First-principles data

Calculations on amorphous As29Ge16Si13Te42 with r²SCAN+rVV10 (remark: a learned potential made the glass; its conductivities tend to be high) yield a glass-limit thermal conductivity at 300 K from Cahill's formula of 0.29 W/(m K), a Cahill-Pohl minimum thermal conductivity at high temperature of 0.30 W/(m K), a vL of 2.51 km/s and a shear-wave velocity VS of 1.40 km/s.

Calculations on Ti0.5Hf0.33Al0.17O1.915 glass with r²SCAN+rVV10 (remark: a learned potential made the glass) yield a glass-limit thermal conductivity at 300 K from Cahill's formula of 1.1 W/(m K), a Cahill-Pohl minimum thermal conductivity at high temperature of 1.3 W/(m K), a vL of 5.87 km/s and a shear-wave velocity VS of 3.07 km/s.